Mo1 O8 Sn1 V2 (space group Immm) was studied in GGA-PBEsol, where its net moment equals 0.33 μB/atom.

Within LDA, Co1 Ni3(0001) (space group P6_3/mmc) (slab thickness = 4.0 Å) is found to have a net moment of 0.90 μB/atom.

Within GGA-PBE, substitutional lead on the manganese site in Mn1 O2 (space group P4_2nm) (sublattice concentration 1/12) is found to have a net spin moment of the cell of 2.998 μB and a largest spin moment on one atom of 2.618 μB.

Within PBEsol+D3(BJ), Pb substituting for In (site 3 of 5) in In5GaP2As4 (space group Pm) (1 in 10) is found to have a theoretical gap between filled and empty levels of 0.000 eV.

Substitutional lead on the aluminum site (site 3 of 3) in Al5 As4 P1 (space group I-4m2) (sublattice concentration 1/25) was studied in PBE0, where its theoretical widest gap near the Fermi level equals 1.455 eV, its theoretical gap between filled and empty levels equals 1.186 eV and its largest spin moment on one atom equals 0.111 μB.

A thin film exposing the (100) face of Si2 Ta1 Ti1 (roughly 10 angstroms thick, using the ordered phase's crystallographic axes, outermost titanium atoms replaced by tungsten) was studied in GGA-PBE (remark: doubtful), where its density of states within about 0.2 eV of the Fermi level equals 0.685 states/eV per atom.

Within GGA-PBEsol, Ag1 S1(010) (space group C2/c) (slab thickness = 4.2 Å) is found to have a density of states within about 0.2 eV of the Fermi level of 0.771 states/eV per atom.

Within LDA, F2 H1 Na3(001) (space group C2/m) (slab thickness = 19.0 Å) is found to have an electron affinity of 0.93 eV.

Within PBE+D3(BJ), HfZrCl8 (space group P2) is found to have a density of 3.352 g/cm³, a mean distance to the nearest neighbour of 2.386 Å, a lattice constant a of 6.193 Å, a lattice constant b of 7.395 Å, a lattice constant c of 6.316 Å and a β of the conventional cell of 108.6 °.

A two-dimensional structure of Mo1 S2 Se2 W1 (space group Pm) (3-layer) was studied in HSE06@PBE, where its electron affinity equals 3.74 eV.

Cd4 S2 Se3 Zn1(100) (space group Imm2) (slab thickness = 4.2 Å) was studied in optB88-vdW (remark: doubtful: it includes the strain energy of another functional's geometry), where its surface energy equals 0.41 J/m2.

Er1 Ni1 Ru1 Si2 (space group I-4m2) was studied in GGA-PBE, where its net moment equals 0.51 μB/atom.